1. W₃TaS₄Se₄ (P3m1, no. 156), -1.5% uniaxial strain along [1-100]: PBE+D3(BJ) density of states N(E) averaged over approximately EF ± 0.4 eV 0.197 states/eV per atom, strain energy 2.782 meV per atom, uniaxial stress (+ tensile, − compressive) -3.140 GPa
2. Zr₂CN (Fd3̄m, no. 227): LDA density of states N(E) averaged over approximately EF ± 0.4 eV 0.253 states/eV per atom
3. orthorhombic WTe₂, +0.75% shear strain between [010] and [100]: r2SCAN+D3(BJ) density of states N(E) averaged over approximately EF ± 0.4 eV 0.245 states/eV per atom
4. CaTi₄Se₈ (calcium titanium selenide) (R3̄m, no. 166), on the lattice of CaTi4S8: optB88-vdW density of states N(E) averaged over approximately EF ± 0.4 eV 0.482 states/eV per atom
5. Pt₃Al₇ intermetallic (Im3̄m, no. 229), -1% biaxial strain in the (110) plane: LDA (remark: doubtful) density of states N(E) averaged over approximately EF ± 0.4 eV 0.256 states/eV per atom, strain energy 1.721 meV per atom
6. ordered Zr₀.₂₅Ti₀.₇₅Se₂ (C222, no. 21): LDA density of states N(E) averaged over approximately EF ± 0.4 eV 0.412 states/eV per atom
7. La2MnSb4 (P-4m2), +1.8% shear strain between [100] and [001]: LDA density of states N(E) averaged over approximately EF ± 0.4 eV 0.455 states/eV per atom, maximum site-projected spin moment 3.578 Bohr magnetons
8. CuWS₄ (copper tungsten sulfide) (P1̄, no. 2): TPSS density of states N(E) averaged over approximately EF ± 0.4 eV 0.423 states/eV per atom
9. Zn₃Ge₃Sb₄F₄ (Imm2, no. 44): PBEsol density of states N(E) averaged over approximately EF ± 0.4 eV 0.351 states/eV per atom
10. RuCo2NiSi8 (R3m): PBEsol density of states N(E) averaged over approximately EF ± 0.4 eV 0.323 states/eV per atom
11. Sn₃TiS₄Te₄ (C2/m, no. 12), +5.4% shear strain between [100] and [010]: r2SCAN density of states N(E) averaged over approximately EF ± 0.4 eV 0.348 states/eV per atom, strain energy 6.111 meV per atom, τ 1.287 GPa
12. MoGeSi (P4mm, no. 99): PBE density of states N(E) averaged over approximately EF ± 0.4 eV 0.168 states/eV per atom
13. FeZnO₂ (iron zinc oxide) (C2/m, no. 12), on the lattice of FeNiO2: PBE (remark: doubtful) density of states N(E) averaged over approximately EF ± 0.4 eV 0.517 states/eV per atom
14. TiMo3Se4Te4 (P3m1): PBE+rVV10L density of states N(E) averaged over approximately EF ± 0.4 eV 0.339 states/eV per atom
15. Ta₂Nb₃TiC₆ (tantalum niobium titanium carbide) (Pm, no. 6): PBE density of states N(E) averaged over approximately EF ± 0.4 eV 0.343 states/eV per atom
16. Mn₃Cu₃ZnAl₅ intermetallic (P4mm, no. 99): PBEsol density of states N(E) averaged over approximately EF ± 0.4 eV 0.448 states/eV per atom, spin polarization near the Fermi level -20.82 %, maximum site-projected spin moment 2.298 Bohr magnetons
17. Fe₃PtNi₈ intermetallic (Pmmm, no. 47), -1.5% biaxial strain in the (100) plane: PBEsol density of states N(E) averaged over approximately EF ± 0.4 eV 0.899 states/eV per atom, spin polarization near the Fermi level -55.15 %, maximum site-projected spin moment 2.879 Bohr magnetons, strain energy 5.093 meV per atom, average in-plane stress (tensile positive) -4.814 GPa
18. HfZr₂Ti₃N₆ (hafnium zirconium titanium nitride) (Cm, no. 8): PBEsol density of states N(E) averaged over approximately EF ± 0.4 eV 0.362 states/eV per atom
19. AgCdC12 (P6/mmm): GFN1-xTB (tight binding) density of states N(E) averaged over approximately EF ± 0.4 eV 0.172 states/eV per atom
20. HfCrC (hafnium chromium carbide) (Pnma, no. 62): PBEsol density of states N(E) averaged over approximately EF ± 0.4 eV 0.733 states/eV per atom
21. FeCuSeTe (Pmm2, no. 25), +1.6% biaxial strain in the (001) plane: LDA density of states N(E) averaged over approximately EF ± 0.4 eV 0.395 states/eV per atom, maximum site-projected spin moment 2.885 Bohr magnetons
22. Mo3ReS4Te4 (Pm), +1.6% biaxial strain in the (001) plane: r2SCAN+D3(BJ) density of states N(E) averaged over approximately EF ± 0.4 eV 0.333 states/eV per atom, strain energy 6.766 meV per atom, average in-plane stress (tensile positive) 3.111 GPa
23. ZrV3Si8 (C222), on the lattice of ZrTi3Si8: PBE density of states N(E) averaged over approximately EF ± 0.4 eV 0.458 states/eV per atom
24. SnW₃SSe₇ (P3m1, no. 156), -0.8% biaxial strain in the (0001) plane: GFN1-xTB (tight binding) (remark: doubtful: it relaxed to a cell whose proportions differ from the given one's by over 8%) density of states N(E) averaged over approximately EF ± 0.4 eV 0.167 states/eV per atom, strain energy 1.322 meV per atom, average in-plane stress (tensile positive) -1.228 GPa
25. ZrTi3Se5Te3 (P3m1): rev-vdW-DF2 (remark: doubtful: the average over energy may be far from the value at the Fermi level itself, and can even change the other way) density of states N(E) averaged over approximately EF ± 0.4 eV 0.397 states/eV per atom
26. PdNi5Al6 (C2/m), -1.5% biaxial strain in the (010) plane: PBE density of states N(E) averaged over approximately EF ± 0.4 eV 0.410 states/eV per atom
27. TaNBr (P3̄m1, no. 164): PBE+D3(BJ) density of states N(E) averaged over approximately EF ± 0.4 eV 0.522 states/eV per atom
28. Si3C2Ge (P3m1), at 4.5 GPa: rev-vdW-DF2 density of states N(E) averaged over approximately EF ± 0.4 eV 0.213 states/eV per atom
29. Co₂Al₁₃Cd intermetallic (Amm2, no. 38), +0.5% biaxial strain in the (001) plane: WC density of states N(E) averaged over approximately EF ± 0.4 eV 0.450 states/eV per atom
30. La₄As₃ (lanthanum arsenide) (I4̄3d, no. 220), on the lattice of La4Sb3: vdW-DF-cx (remark: doubtful) density of states N(E) averaged over approximately EF ± 0.4 eV 0.965 states/eV per atom
31. VSnSe₄ (vanadium tin selenide) (P3̄m1, no. 164), spins ferromagnetic: LDA density of states N(E) averaged over approximately EF ± 0.4 eV 0.523 states/eV per atom, spin polarization near the Fermi level 51.57 %, maximum site-projected spin moment 1.115 Bohr magnetons
32. Co₄NiSi₁₀ (cobalt nickel silicide) (R3̄m, no. 166), +2.4% biaxial strain in the (10-10) plane: r2SCAN density of states N(E) averaged over approximately EF ± 0.4 eV 0.273 states/eV per atom, strain energy 13.89 meV per atom, average in-plane stress (tensile positive) 7.176 GPa